According to harmonic transition-state theory on rev-vdW-DF2, CH$_{3}$CCCCH$_{3}$* + O* -> CH$_{3}$CCCCH$_{2}$* + OH* on Mo (110) (remark: this method missed its lab check on barriers) has a lg(k$_{f}$/s⁻¹) at 200 °C, site-normalised, unit coverages of -1.6, a lg(k$_{f}$/s⁻¹) at 300 °C, site-normalised, unit coverages of 0.9, a lg(k$_{f}$/s⁻¹) at 400 °C, site-normalised, unit coverages of 2.6 and a log10 k$_{b}$ (s⁻¹ per site, unit coverages) at 300 °C of 9.6.